Simulation summary

Crystal, System, Theory, Remark, Result
beta-trisilicon tetranitride, "vacancy-silicon pair (V_N–Si_N), on the N site with 3 Si neighbours at a mean 1.74 Å and the N site with 3 Si neighbours at a mean 1.74 Å, net spin 0 μB at charge -2 and 1 μB at charge -3", HISS, this method missed its lab check, (2-/3-) charge transition level above the VBM 6.15 eV; (2-/3-) charge transition level below the CBM 0.47 eV
freestanding (010)-oriented antipolar Pbca ZrO2 thin film with a thickness of 5 cation layers, "indexed on a 10.1 × 5.3 × 5.1 Å cell, bare", PBEsol on r2SCAN+rVV10 geometries, not checked against measurements, surface energy γ (mean of both faces) 1.58 J m⁻²; ΔE vs. bulk monoclinic (P21/c) 545.2 meV per cation; parent-crystal ΔE vs. bulk monoclinic (P21/c) 41.0 meV per cation; magnitude of the vacuum-level offset between the two faces 0.00 eV
clean TiN(100), "reaction MoO2Cl2 → MoO2Cl* + Cl* at a full inhibitor layer of pyridine (bound by pyridine → C5H4N* + ½ H2; 4.5 per nm²), 1.78 nm² cell", optB88-vdW//r2SCAN+rVV10, "not checked against measurements; from a constrained structure, not a true saddle; the top may be a constrained point on the way into the layer", "transition-state level, with the zero of energy at the separated reactants -0.39 eV; shift of the transition-state energy by the inhibitor, inhibited less uninhibited surface, each at its best site 3.09 eV"
Ru(tmm) adsorbed on Ru(10-15), tmm: trimethylenemethane, RPBE//rev-vdW-DF2, the same calculation in rev-vdW-DF2 missed its lab check, "ΔEf (vs. Ru(s), CH4(g), H2(g)) 3.79 eV"
N2/fluorinated α-Al2O3(0001) (15.3 bridging F nm⁻²), "coverage 0.73 per nm², intact", rev-vdW-DF2//r2SCAN+rVV10, not checked against measurements, Ead (negative values indicate attraction to the surface) -0.09 eV
electron-induced loss of a singly charged hydrogen cation from gas-phase SeH(CF3) leaving neutral Se(CF3) and 2 free electrons, -, ωB97M-V//ωB97X-D3(BJ), not checked against measurements, thermodynamic threshold energy at 0 K 16.71 eV
"layered hexagonal AlN co-doped with 12.5 cat% Ca and 12.5 cat% Ge, held flat", "stress-free, one quasi-random Al36Ca6Ge6N48 cell", r2SCAN+rVV10, not checked against measurements, E − Ewz 270.3 meV per formula unit
α-cristobalite SiO2(101) with 4.9 single silanols per nm², "C atom (in C6H18N3O3Sn; bonded to 3 H and N; one of 5 alike) of the adsorbed product of the step O-Sn(NMe2)3* + O3 → O-Sn(NMe2)2(NMeCH2-OOOH)* (earlier: Sn(NMe2)4 binds at O-H and loses NMe2 as HNMe2), coverage 0.61 per nm²", r2SCAN+rVV10, the product may have lower forms, min. C-H bond distance 1.09 Å; largest bonded C–H distance 1.10 Å; d(C–N) 1.47 Å; height h above the top non-H atom of the adsorbate-free slab 1.6 Å
gas-phase dissociative ionization e⁻ + BMe2(NHMe) → BMe2 + NHMe⁺ (rearranged) + 2 e⁻, -, CCSD(T)//ωB97X-D3(BJ), not checked against measurements, thermodynamic threshold energy at 0 K 11.56 eV
amorphous In3GaZn2O8 with an amorphous HfO2 overlayer, Zn atom (bonded to 4 O at 1.90 to 2.07 Å; 6.1 Å into the amorphous In3GaZn2O8 from the interface) in a stack, HSE06 hybrid DFT, one small model of the interface, ground-state IAO charge of Zn 1.52 e
amorphous Ta2O5 with 4.7 OH per 100 Å² of surface, "reaction HfCpCl3 → Hf(C5H5)Cl2* + Cl* (HfCpCl3 = trichloro(cyclopentadienyl)hafnium), 1.27 nm² cell, gas at 10 Pa", transition-state theory on r2SCAN+rVV10, "this method missed its lab check on sticking probabilities; includes a surface proton's move; one patch of a glass that a learned potential made; the product can fall back, so it assumes a further step that takes 1 s; the saddle may be that of another motion; the slab has a lower form", "log10 of the net rate per site in s⁻¹ at 150 °C, ignoring competing reactions -3.5; log10 of the net rate per site in s⁻¹ at 250 °C, ignoring competing reactions -2.7; log10 of the net rate per site in s⁻¹ at 350 °C, ignoring competing reactions -2.2; log10 of the net rate per site in s⁻¹ at 450 °C, ignoring competing reactions -3.1"
gas-phase reaction Nb(OEt)5 → NbH(OEt)4 + MeCHO, -, PBE0-D3(BJ), not checked against measurements, reaction enthalpy at 298 K 187.5 kJ mol⁻¹; reaction entropy at a temperature of 298 K and a pressure of 1 bar 182 J/(mol K)
non-crystalline In–Ga–Zn oxide with [In]:[Ga]:[Zn] = 4:2:3, "In atom (neighbours O at 2.04, 2.08, 2.10, 2.11 and 2.25 Å; nearest metal Zn at 3.11 Å; 5.04 Å from the defect) at an O vacancy (charge +1; the missing O was bonded to 1 In, 1 Ga and 1 Zn; nearest metals Ga at 1.9 Å, Zn at 2.4 Å, In at 2.5 Å, Zn at 2.9 Å and In at 3.5 Å)", LAK on r2SCAN geometries, not checked against measurements; a learned potential made the glass; it may ionize in a larger cell; the isotropic part lacks core polarization; this form is never the stable one in HSE06, A_iso(¹¹⁵In) 113 MHz; smallest-magnitude eigenvalue of the In-115 hyperfine matrix 110 MHz; ¹¹⁵In hyperfine coupling tensor principal component (intermediate in magnitude) 110 MHz; ¹¹⁵In hyperfine interaction along the principal axis of strongest coupling 119 MHz
zinc-blende boron nitride, "chlorine interstitial (Cl_i), in the growth that favours it most, with chemical potentials relative to the elements of -1.2 eV for Cl", r2SCAN with HSE06 band edges, a lower state may be missing; not converged with the cell's size; not checked against measurements, "defect formation energy ΔHD,q (q = -1, EF = EV) 24.79 eV"
In2O3 (Ia-3) with Si on 3.12% of the In sites (9.5×10²⁰ cm⁻³), "periodic array of neutral dopants, site beside 6 O, at the undoped r2SCAN lattice, site symmetry -3, no spin-orbit coupling", LAK on r2SCAN geometries, "the same calculation in HSE06 missed its lab check; another form is close in energy, and other methods may prefer it", Fermi level position above the VBM 2.992 eV; absorption-edge blueshift 1.090 eV; optical effective mass of electrons m*_opt 0.400 m_0; unscreened plasma energy ħω_p 1.81 eV
"Ta-terminated Ta2Si(110) surface, CuAl2 structure type, atomically flat and clean", "cut with its top layer 0.75 Å above the next (Si) layer, primitive surface cell", PBEsol + spin-orbit coupling + Boltzmann transport, the same calculation in r2SCAN missed its lab check on pure metals; a lower electronic state was found but not used, "surface diffuseness 1 − p (0 = fully specular) 0.174; surface-scattering contribution to the resistivity–thickness product per surface, thick-film limit, averaged over current directions 7.32 μΩ cm nm; (ρ_film − ρ0)·t/2 for a thick film with two identical surfaces, j ∥ [001] 6.17 μΩ cm nm; (ρ_film − ρ0)·t/2 for a thick film with two identical surfaces, j ∥ [1-10] 8.47 μΩ cm nm; degree of diffuse electron scattering 1 - p without relaxation (0 when purely specular) 0.207; slope of film resistivity versus inverse thickness per surface, thick-film limit, if surface scattering were fully diffuse 42.09 μΩ cm nm"